At the r2SCAN meta-GGA level, Hf2TiNi2Pd2As4 (#6) shows a total DOS at the Fermi energy calculated with SOC of 0.15 per eV per atom.

According to r²SCAN+rVV10, Ba4PdSI2 (#10) has a total DOS at the Fermi energy calculated with SOC of 0.52 per eV per atom.

At the r2SCAN meta-GGA level, Ba2Pt6InGa (#166) shows a total DOS at the Fermi energy calculated with SOC of 0.17 per eV per atom.

At the r²SCAN+rVV10 level, AcInBi2 (#123) shows a total DOS at the Fermi energy calculated with SOC of 0.47 per eV per atom.

According to r2SCAN meta-GGA, ScHfAu (#12) has a total DOS at the Fermi energy calculated with SOC of 0.72 per eV per atom.

At the r2SCAN meta-GGA level, MnAm6Ge2S14 (P3) shows a total DOS at the Fermi energy calculated with SOC of 0.84 per eV per atom.

At the r²SCAN+rVV10 level, La4GeBiTe2 (#10) shows a total DOS at the Fermi energy calculated with SOC of 0.31 per eV per atom.

At the r2SCAN meta-GGA level, CaPt4Al6 (P-6m2) shows a total DOS at the Fermi energy calculated with SOC of 0.39 per eV per atom and a cohesive energy E_c including the spin-orbit interaction of 5.04 eV atom⁻¹.

At the r2SCAN meta-GGA level, Ba3Au2In (#123) shows a total DOS at the Fermi energy calculated with SOC of 0.76 per eV per atom.

At the r2SCAN meta-GGA level, Nb4InSnC2 (P-6m2) shows a total DOS at the Fermi energy calculated with SOC of 0.45 per eV per atom.

According to r²SCAN+rVV10, Ag2SnSbS4 (Pmn21) has a total DOS at the Fermi energy calculated with SOC of 0.43 per eV per atom.

According to r2SCAN meta-GGA, EuPt2H6 (#123) has a total DOS at the Fermi energy calculated with SOC of 0.34 per eV per atom.

At the r2SCAN meta-GGA level, IrZn3 (Pmmn) shows a total DOS at the Fermi energy calculated with SOC of 0.35 per eV per atom and a cohesive energy E_c including the spin-orbit interaction of 2.96 eV atom⁻¹.

According to r2SCAN meta-GGA, Ti4MoBi2 (#140) has a total DOS at the Fermi energy calculated with SOC of 0.53 per eV per atom.

According to r2SCAN meta-GGA, LaMg2Au4Al (#166) has a total DOS at the Fermi energy calculated with SOC of 0.40 per eV per atom.

At the r2SCAN meta-GGA level, IrZn4 (#87) shows a total DOS at the Fermi energy calculated with SOC of 0.31 per eV per atom and a cohesive energy E_c including the spin-orbit interaction of 2.66 eV atom⁻¹.

At the r2SCAN meta-GGA level, NbW2Mo8 (#12) shows a total DOS at the Fermi energy calculated with SOC of 0.45 per eV per atom.

According to r2SCAN meta-GGA, TbAu2Si2 (#139) has a total DOS at the Fermi energy calculated with SOC of 0.23 per eV per atom.

According to r2SCAN meta-GGA, Hf5FeRh4 (#123) has a total DOS at the Fermi energy calculated with SOC of 0.67 per eV per atom and a cohesive energy E_c including the spin-orbit interaction of 6.33 eV atom⁻¹.

At the r2SCAN meta-GGA level, U3Cu4Ge4 (Immm) shows a total DOS at the Fermi energy calculated with SOC of 0.50 per eV per atom.

According to r2SCAN meta-GGA, Hf4ZnGaC2 (#187) has a total DOS at the Fermi energy calculated with SOC of 0.38 per eV per atom.

According to r²SCAN+rVV10, HfVSe4 (#12) has a total DOS at the Fermi energy calculated with SOC of 0.25 per eV per atom.

At the r2SCAN meta-GGA level, La8In2Sn (#71) shows a total DOS at the Fermi energy calculated with SOC of 0.96 per eV per atom.

According to r²SCAN+rVV10, SrPdSb2 (#63) has a total DOS at the Fermi energy calculated with SOC of 0.36 per eV per atom.